When Ti6InSb in Pm-3 is calculated with r²SCAN, the highest magnetic moment on any atom is 0.82 μ_B, the net magnetization is 0.56 T, the abs((N_↑ − N_↓)/(N_↑ + N_↓)) at E_F is 4 % and the energy gain of the FM state over the most stable alternative spin configuration is 10 meV per magnetic atom.
When a P6/mmm ZrB₂(101̄1) contact on P3̄m1 La₂O₃(011̄1) is calculated with r2SCAN+rVV10 with HSE06 band edges (remark: this method failed a lab check: a barrier's change between two metals on one substrate), the φ_Bn is 1.69 eV and the φ_Bp is 3.59 eV.
We ran r2SCAN+rVV10 with HSE06 band edges on monolayer MoSSe (Se side down) on TiTe2 (remark: this method failed a lab check: a barrier's change between two contacts, against spectra) and found that its φ_Bn is 1.30 eV and its φ_Bp is 0.643 eV.
When a Fm3̄m Ag(111) contact on P3̄m1 MgCl₂(0001) is calculated with r2SCAN+rVV10 with HSE06 band edges (remark: this method failed a lab check: a barrier's change between two metals on one substrate), the φ_Bn is 1.88 eV and the φ_Bp is 5.12 eV.
When an I4₁/amd Sn(101) contact on P2₁/m PbTi₃O₇(001) is calculated with r2SCAN+rVV10 with HSE06 band edges (remark: this method failed a lab check: a barrier's change between two metals on one substrate), the φ_Bn is 0.776 eV and the φ_Bp is 2.51 eV.
We ran r2SCAN with HSE06 band edges on a Ti₂AlC/InAs(001) Schottky contact (remark: this method failed a lab check: a barrier's change between two contacts on one III–V crystal; this method failed a lab check: a barrier's change between two nitrides or other such compounds on Si or Ge) and found that its φ_Bn is -0.626 eV and its φ_Bp is 0.875 eV.
We ran r2SCAN+rVV10 on P6₃/mmc NiSb(101̄1) on P4/nmm AgLaOS(102) (remark: this method failed a lab check: work of separation) and found that its ideal work of separation (W_sep) is 1.54 J/m^2.
We ran r2SCAN+rVV10 with HSE06 band edges on monolayer phosphorene on PdTe2 (remark: this method failed a lab check: a barrier's change between two contacts, against spectra) and found that its φ_Bn is 0.797 eV and its φ_Bp is 0.720 eV.